With RPBE//rev-vdW-DF2, we obtain for CHOH adsorbed on the (111) surface of iridium precovered with 1.9 hfac per nm² (1.61 nm² cell, hfac: hexafluoroacetylacetonate) (remark: the same calculation in rev-vdW-DF2 missed its lab check on clean surfaces) a ΔE$_{form}$ with CH$_4$, H$_2$O and H$_2$ gases as the energy reference of 2.11 eV. Calculations on near-interfacial interstitial C in a stack of nitrided SiO$_2$ on the polar faces of 4H-SiC (5.6 Å into the amorphous SiO2 from interface 2, the C face, (000-1), of 4H-SiC against nitrided SiO2, bonded to 2 O + 1 Si at charge +2, bonded to 1 O + 2 Si at charge -2, Fermi level at the VBM of 4H-SiC, against graphite) with HSE06 hybrid DFT (remark: one site in one model; includes a wider rearrangement of the stack; its rebonding leaves an atom further out short of a bond; involves a charge that breaks a bond of the interface's own; the defect moves or rebonds away from this site; not converged with the cell's size; not checked against measurements) yield a formation energy, charge state -1 of 6.92 eV.